Computed values

H_O in a-InLaO (In:La = 5:1) by r²SCAN (remark: a learned potential made the glass; not checked against measurements; leaves out levels buried in the valence band; some of its traps are shallow in r2SCAN, and may ionise in a larger cell) -> standard deviation over sites of the occupied Kohn-Sham defect level, charge -1 0.44 eV